Compound  Case  Theory  Remark  Result
CH2NC(CH3)NC(a) → CHNC(CH3)NC(a) + H(a) on the Ru(10-15) facet  -  r²SCAN+rVV10//rev-vdW-DF2  the same calculation in rev-vdW-DF2 missed its lab check  activation barrier from the adsorbed reactant 0.62 eV
the reaction Mo(PF3)6* → Mo(PF3)5* + PF3* on Si-terminated tetragonal MoSi2(112)  -  optB88-vdW//rev-vdW-DF2  the same calculation in rev-vdW-DF2 missed its lab check  activation barrier from the adsorbed reactant 1.25 eV; energy of the transition state relative to the gas-phase reactant 0.51 eV
surface reaction Ta(NH3)Br2* → TaBr2* + NH3* on the N termination of ε-phase TaN(10-11)  -  rev-vdW-DF2  this method missed its lab check  activation barrier from the adsorbed reactant 0.59 eV
reaction MoCp(CO)2(NO)* → MoCp(CO)2* + NO* on Mo(110) precovered with 11.4 H per nm²  lateral cell area: 1.75 nm²  rev-vdW-DF2  this method missed its lab check on clean surfaces' barriers; an adsorbed state may be short-lived; only an estimate, as no saddle converged  activation barrier from the adsorbed reactant 0.65 eV
surface decomposition of SiH3Cl* to SiH2Cl* + H* on the Si termination of NbSi2(10-12)  -  rev-vdW-DF2  this method missed its lab check  activation barrier from the adsorbed reactant 0.02 eV; energy of the transition state relative to the gas-phase reactant -0.98 eV
decomposition of adsorbed Si(CH3)3(OC(CH3)(CHC(CH3)(O))) to adsorbed Si(CH3)2(OC(CH3)(CHC(CH3)(O))) and adsorbed CH3 on Ir(111)  -  RPBE//rev-vdW-DF2  the reactant is unbound in this method, so this means little  activation barrier from the adsorbed reactant 1.75 eV
reaction H2* → 2 H* on Al/Ni-terminated NiAl(110) precovered with 8.5 Cl per nm²  lateral cell area: 0.94 nm²  rev-vdW-DF2  this method missed its lab check on clean surfaces' barriers  activation barrier from the adsorbed reactant 0.73 eV; reverse activation barrier from the separately adsorbed products 0.19 eV; energy of the transition state relative to the gas-phase reactant 0.68 eV; energy of the transition state less that on the clean surface, both relative to the gas 0.51 eV
decomposition CHOH* → COH* + H* over MnP-structured RhSi (011), Si termination, axes b < a < c  -  RPBE//rev-vdW-DF2  -  activation barrier from the adsorbed reactant 1.50 eV
SiF* → F* + Si* on Si-terminated IrSi(011) (b < a < c setting)  -  rev-vdW-DF2  this method missed its lab check  activation barrier from the adsorbed reactant 0.60 eV
reaction RuCl* → Ru* + Cl* on Ru/Si-terminated CsCl-type RuSi(110)  -  optB88-vdW//rev-vdW-DF2  the same calculation in rev-vdW-DF2 missed its lab check  activation barrier from the adsorbed reactant 0.86 eV
CH3CH(a) → CH3C(a) + H(a) on the Rh(211) facet  -  optB88-vdW//rev-vdW-DF2  the same calculation in rev-vdW-DF2 missed its lab check  activation barrier from the adsorbed reactant 0.30 eV
surface decomposition of AlH2F* to AlH2* + F* on the Al termination of RuAl(100)  -  r²SCAN+rVV10//rev-vdW-DF2  the same calculation in rev-vdW-DF2 missed its lab check  activation barrier from the adsorbed reactant 1.05 eV; energy of the transition state relative to the gas-phase reactant -1.61 eV
the reaction Mo(NH2)F6* → Mo(NH2)F5* + F* on Mo/N-terminated β-Mo2N(001)  -  rev-vdW-DF2  this method missed its lab check; the program warned about an electronic state  activation barrier from the adsorbed reactant 0.15 eV
elementary step SiClI3* → SiClI2* + I* at the Co/Si-terminated (100) surface of CoSi  -  optB88-vdW//rev-vdW-DF2  the same calculation in rev-vdW-DF2 missed its lab check; an adsorbate has partly split  activation barrier from the adsorbed reactant 0.03 eV
the reaction Al(Me-amd)I2* → AlI2* + Me-amd* on Al/Ir-terminated IrAl(110)  Me-amd: N,N'-dimethylacetamidinate  r²SCAN+rVV10//rev-vdW-DF2  the same calculation in rev-vdW-DF2 missed its lab check; an adsorbate has partly split  activation barrier from the adsorbed reactant 0.35 eV
CH2C(CH2)OH(a) → CH2C(CH2)O(a) + H(a) on the Cu(111) facet  -  r²SCAN+rVV10//rev-vdW-DF2  the same calculation in rev-vdW-DF2 missed its lab check  activation barrier from the adsorbed reactant 0.88 eV